First-principles data

Si(100)-(2×1), with one H on each dimer atom, reaction Si-H* + GeCl4 → Si-Cl* + GeHCl3, 1.18 nm² cell
functional: HSE06-D3(BJ)//r²SCAN+rVV10
remark: not checked against measurements
reaction energy from the separated reactants to the adsorbed products: -0.83 eV
overall energy change of reaction from isolated reactants to isolated products: -0.45 eV
desorption energy of the gaseous by-product: 0.38 eV

F occupying the oxygen site in a-In2O3, E_F = E_C, relative to ½F2 and ½O2, O site with In neighbors at 2.06, 2.13, 2.21 and 2.44 Å in the pristine host
functional: HSE06
remark: a learned potential made the glass; not checked against measurements; one site in one model; the ion has left its site, so it's more like an interstitial near a neutral vacancy; includes a lasting rearrangement of the glass
energy of formation for charge state -1: 1.43 eV

rutile TiO2 (space group P42/mnm), Al on Ti's site, charge 0, spin 1/2, about C1 symmetry, nucleus: O with 2 Ti at 1.92 to 1.94 Å and 1 Al at 1.94 Å, 2.7 Å from the atom with the most spin
functional: r²SCAN on HSE06 geometries
remark: in a test radical the isotropic part was over 25% off the all-electron value
¹⁷O isotropic hyperfine coupling constant: -6.78 MHz
anisotropic ¹⁷O hyperfine coupling constant b (A∥ = a + 2b): -5.36 MHz

amorphous Al2O3 with 7.2 OH per nm², etch step *Al + *OH + HCl(g) → *Al-Cl + H2O(g) (HCl turning OH into H2O), 1.11 nm² cell
functional: ωB97M-V//r²SCAN+rVV10
remark: not checked against measurements; one patch of a glass that a learned potential made; the surface is metastable, as it has a lower form
ΔE_r from isolated reactants to desorbed products: -0.45 eV
reaction energy from the separated reactants to the adsorbed products, before desorption: -0.81 eV
product desorption energy: 0.36 eV

the reaction cyclo[CH(CH3)CH2CH2CH2CH2CH2]* → cyclo[C(CH3)CH2CH2CH2CH2CH2]* + H* on Mo(110)
functional: optB88-vdW//rev-vdW-DF2
remark: the same calculation in rev-vdW-DF2 missed its lab check
reaction barrier measured from the adsorbed reactant: 1.02 eV
transition-state energy referenced to the vapour-phase reactant: 0.17 eV

MgAg2In (space group Fm-3m, #225)
functional: PBEsol
remark: the lattice has imaginary phonons at 295 K in one or more functionals
length of lattice vector a: 6.6411 Å

monoclinic zirconium dioxide, strontium–hydrogen defect pair (Sr_{Zr}–H_{i}), charge -1, C1 symmetry, local vibrational mode: the highest of 2, mainly a stretch of O-H
functional: RPBE at r²SCAN's lattice
remark: the structure may be metastable in r2SCAN; rough, as the stretch pulls hard on its neighbours
harm. freq.: 3290 cm-1

Cp adsorbed on Ru(10-15)
functional: rev-vdW-DF2
Bader net charge Q_ads: -0.35 e
ΔWF on adsorption, 1.35 nm² per adsorbate: -0.48 eV
highest adsorbate normal-mode frequency (harmonic approximation): 3111 cm-1

dehydrated a-SiO2 (strained, exposed Si sites, 1.4 free OH nm⁻²), surface O atom (bonded to H and Si; donating an H bond to O; 0.8 Å below the adsorbate-free surface's top heavy atom) beside reacted BuPO3H2 (split into C4H10O3P (on Si) and H (on O)), adsorbate coverage of 0.69 per nm²
functional: r²SCAN on r²SCAN+rVV10 geometries
remark: one small patch, and a learned potential made the glass; the surface is metastable, as it has a lower form; other products may be lower
O Bader charge (ground state): -1.49 e
Bader atomic charge q(O) in the core-hole final state, hole charge counted: -1.02 e

a-Si3N4 with 4.3 NH2/nm² and 4.3 NH/nm², surface N atom (bonded to 3 Si, and to C of the adsorbate; 1.4 Å below the adsorbate-free surface's top heavy atom) beside intact adsorbed MeCHO, adsorbate coverage of 0.86 per nm²
functional: PBEsol ΔSCF on r²SCAN+rVV10 geometries
remark: its lab check passed, but had no case like this; one small patch, and a learned potential made the glass; the surface is metastable, as it has a lower form; at best metastable, as a reacted form is lower
N 1s XPS peak position on a binding-energy scale zeroed at the adsorbate-free surface's vacuum level and calibrated with one measured line: 402.74 eV
XPS chemical shift of N 1s from the substrate component: 1.57 eV

amorphous In-Ga-Zn oxide (In:Ga:Zn = 1:3:2), H that isn't a hydroxyl's at an O vacancy holding one H (charge 0; with one electron trapped on metals)
functional: r²SCAN
remark: not checked against measurements; a learned potential made the glass; such forms are almost never the stable ones; some sites may ionize in a larger cell
mean ¹H A_iso over 18 sites: 78 MHz
min a_iso(¹H) over 18 sites: 1 MHz
isotropic ¹H HFCC (max. of 18 sites): 234 MHz
standard deviation (1σ) of the ¹H isotropic hyperfine coupling constant over 18 sites: 75 MHz
isotropic ¹H hyperfine coupling (mean over the 3 sites where it's bonded to 1 Ga): 54 MHz
isotropic ¹H hyperfine coupling (mean over the 5 sites where it's bonded to 2 Ga): 49 MHz

low-density a-InGaZnO4 (ρ = 5.53 g/cm³), In atom (bonded to 6 O; 3.02 Å from the defect) at interstitial H (charge -1; as a hydroxyl; nearest metals Zn at 2.3 Å, In at 2.5 Å, In at 2.6 Å, In at 3.0 Å and Ga at 3.5 Å)
functional: r²SCAN
remark: such values missed their lab check, which had only other elements; a learned potential made the glass; metals trap two of the electrons, and in HSE06 such forms are almost never as stable as charge +1; includes a lasting rearrangement of the glass
¹¹⁵In quadrupole coupling C_Q (eQV_zz/h): 142 MHz
EFG tensor asymmetry: 0.84